## gaseous pentacarbonyliron (Fe(CO)5), Fe atom (bonded to 5 C), molecule in vacuo
r2SCAN ΔSCF on r2SCAN+rVV10 geometries results
remark: its calibration, in a metal, may not carry over; less sure for a transition metal in a compound
Fe 2p3/2 ionization potential (IP, relative to vacuum, aligned to one experimental line): 716.21 eV